Q: What does r2SCAN+DMFT at 600 K with a fixed double counting give for YFe5B2 (Immm)?
A: The relative change in resistivity for a tenfold reduction in the assumed scattering rate is 10 %, the paramagnetic PF (DMFT, 600 K) is 0.0 μW/(cm K²) and the electronic contribution to the thermal conductivity of the paramagnetic phase at 600 K (DMFT) is 15.2 W/mK.

Task: estimate the r2SCAN+DMFT at 600 K with a fixed double counting result for Mn2Fe4Ga2C (P4/mmm).
Answer: relative change in resistivity for a tenfold reduction in the assumed scattering rate 4 %, paramagnetic PF (DMFT, 600 K) 0.1 μW/(cm K²) and electronic contribution to the thermal conductivity of the paramagnetic phase at 600 K (DMFT) 9.3 W/mK